Computed values

Compound  Symmetry  Case  experiment  Method  Result
orthorhombic TiSn3O8  Immm  -1.5% axial strain in the [100] direction  -  PET-MAD-S 1.6 (machine-learned potential)  volume 11.6 Å³/atom
orthorhombic MgSiN2  -  +3% (010) biaxial strain, out-of-plane dimension fixed  unstrained MgSiN2 (Pna21): band gap = 5.6 eV (X-ray emission and absorption)  PBEsol  calculated band gap 3.53 eV
orthorhombic GaIn2As3  Cmcm  pressurized to 6 GPa  -  PBE  volume 20.7 Å³/atom
trigonal CrMoN2  P3m1  -1% axial strain in the [1-100] direction  -  TPSS  density of states within about 0.4 eV of the Fermi level 0.519 states/eV per atom; energy relative to the unstrained cell 1.184 meV/atom; uniaxial stress, positive in tension -4.615 GPa